Hf2 Pt1 S3 Se3, P substitutional on Se (P_{Se}) (site 1 of 3) in a sheet, substituted fraction x = 1/9 by MS1 (remark: doubtful) -> work function Φ 5.9 eV
monoclinic Cd3 Hf4 Mg1 Pt6 in Pm, No. 6 by r2SCAN meta-GGA -> mean bond length at the Mg site for 11-fold coordination 2.986 Å, mean bond length at the Cd site for 11-fold coordination 2.977 Å